Computed values

At the DFT-r2SCAN level, C at the coincidence interface of Ru(0001) with β-Si3N4(0001) (most stable site, one solute atom per 1.58 nm², matched at 25:3 surface cells, rotated by 30°, Si3N4 strained by 2.6% and 2.6%) (remark: an idealized interface, with no sites tried inside the Si3N4) shows an atoms-in-molecules (AIM) charge of the C solute atom of 0.18 e and a V<sub>Voronoi</sub> of the C solute of 9.2 Å³.